First-principles data

Within r²SCAN, monoclinic Ta₃WSi₂ [C2] is found to have an electronic DOS in a window of about ±0.4 eV centered on the Fermi energy of 0.575 states/eV per atom.

hexagonal TaTiN₂ [P6̄] was studied in PBE, where its electronic DOS in a window of about ±0.4 eV centered on the Fermi energy equals 0.360 states/eV per atom.